Calculated properties

[r²SCAN] Sn4SeTe3 [#65], substitutional bromine impurity at the selenium site, 1 in 4: ΔE_sub = 0.23 eV
[MACE-MPA-0 (machine-learned potential)] BiTaO4 [P-1], Rh substituting for Ta (site 1 of 2), 1 in 4: ΔE_sub = 8.59 eV
[optB86b-vdW] In4HgSeTe2 [#10], substitutional gallium impurity at the mercury site, 1 in 4 (remark: doubtful: it includes the strain energy of another functional's geometry): ΔE_sub = 0.16 eV
[GGA-PBEsol] Nb3Au2 [#139], substitutional silver impurity at the gold site, 1 in 10: ΔE_sub = 0.63 eV
[PET-OMat-S (machine-learned potential)] Ti4Co7Ge6 [#229], substitutional gallium impurity at the cobalt site (6-fold site), 1 in 14: ΔE_sub = 2.47 eV
[LDA] InGa5Sb6 [#146], substitutional arsenic impurity at the antimony site (site 4 of 4), 1 in 24 (remark: doubtful: it includes the strain energy of another functional's geometry): ΔE_sub = -0.09 eV
[r²SCAN+D3(BJ)-ATM] Al [P4132], Ge substituting for Al (site 1 of 2), 1 in 40: ΔE_sub = 0.47 eV
[PET-MAD-S 1.6 (machine-learned potential)] Pt2Al3 [#164], substitutional zirconium impurity at the platinum site, 1 in 18: ΔE_sub = 4.46 eV